{"compound": "monoclinic hafnia", "system": "As substituting for Hf (As_Hf), net spin 0 μB at charge -3 and 1 μB at charge -4", "method": "HISS", "remark": "one charge is never the lowest (negative U); the same atoms are lower as another defect; a lower electronic state was found; it has rearranged away from the named sites; one vibration describes it poorly; the carrier changes its orbital on the way; from an extrapolated curve; such barriers missed their lab check, and real ones can be far lower", "E_b,n (classical, CC diagram, q = -3 before capture) [eV]": 1.77, "Marcus-theory energy barrier to electron capture, initial charge -3 [eV]": 0.74}